Calculated properties

Q: What does DFT (PBEsol) give for GeSi₄C₅ [R3m] (pressure: 2.5 GPa)?
A: The lattice constant a is 2.989 Å, the c-axis lattice parameter is 41.93 Å, the theoretical density is 3.762 g/cc, the mean distance to the closest neighbouring atom is 1.831 Å, the shortest bond length from Ge to its first coordination sphere is 1.893 Å and the maximum first-shell Ge–neighbour separation r_max is 1.893 Å.

Q: What does DFT (PBE) give for Al₄Mo₆Nb₅Ta [C2] (biaxially strained by +2.4% in the (001) plane, cell otherwise fixed) (remark: doubtful)?
A: The N(E) within ~0.4 eV of E_F is 0.893 states/eV per atom.

Q: What does DFT (PBEsol) give for TiAl3-type Ga₃Ta ((001)-plane biaxial strain: -1%)?
A: The wavenumber of the lowest-lying optical phonon at the Brillouin zone centre (negative if imaginary) is 87.67 1/cm.

Task: estimate the B3LYP result for Ti₄S₇Se [R3m] (using the Ge₄S₇Se cell parameters) (remark: doubtful: the step to a band edge, which was taken from another method's bands, may not hold here).
Answer: calculated bandgap energy 0.9 eV